| Crystal | System | Theory | Remark | Result |
|---|---|---|---|---|
| rock salt Al0.67Sc0.33N with C on 2.08% of the anion sites and O on 2.08% of the anion sites | stress-free, one quasi-random Al32Sc16CN46O cell | HSE06 on r2SCAN+rVV10 geometries | this method missed its lab check | calculated band gap (counting any defect levels) 2.43 eV |
| polar orthorhombic (Pca21) HfO2 with Sr on 6.25% of the cation sites and compensating vacancies on 3.12% of the O sites | (111) film at -2% biaxial strain, one quasi-random Hf30Sr2O62 cell, uniform polarization reversal with oxygen crossing the cation planes, through Pbcm | HSE06 on r2SCAN+rVV10 geometries | - | calculated band gap (at the transition state) 5.05 eV |
| polar orthorhombic (Pca21) ZrO2 with Y on 3.12% of the cation sites and V on 3.12% of the cation sites | stress-free, one quasi-random Zr30YVO64 cell, lowest unconstrained path found for polarization reversal in 32 formula units | HSE06 on r2SCAN+rVV10 geometries | - | calculated band gap (at the transition state) 3.70 eV |
| a parallel bilayer of MoSi2N4 in AbBcBbA BcCaCcB stacking | under a vertical pressure of 4 GPa, sites lettered from the bottom, anions in capitals | rev-vdW-DF2 with spin-orbit coupling | not checked against measurements | calculated band gap 1.41 eV |
| zb-Zn0.67Mg0.33O with 2.08% Se on the anion sublattice | stress-free, one quasi-random Zn32Mg16O47Se cell | r2SCAN+rVV10 | the same calculation in HSE06 missed its lab check | calculated band gap (counting any defect levels) 1.67 eV |
| monolayer CuAlP2S6 with a CuInP2S6-type structure | relaxed from a polar start, dipole pointing up | DFT-r2SCAN | not checked against measurements; another form is lower than the polar one | calculated band gap 2.61 eV |
| Hf0.25Zr0.75O2:Ga (12.5 cat%) in the monoclinic P21/c phase with compensating V_O on 3.12% of sites | stress-free, one quasi-random Zr21Hf7Ga4O62 cell | HSE06 on r2SCAN+rVV10 geometries | not checked against measurements | calculated band gap (counting any defect levels) 5.32 eV |
| wurtzite Al0.75Sc0.25N with Mg on 8.33% of the cation sites and Si on 8.33% of the cation sites | stress-free, one quasi-random Al28Sc12Si4Mg4N48 cell | HSE06 on r2SCAN+rVV10 geometries | this method missed its lab check | calculated band gap (counting any defect levels) 3.99 eV |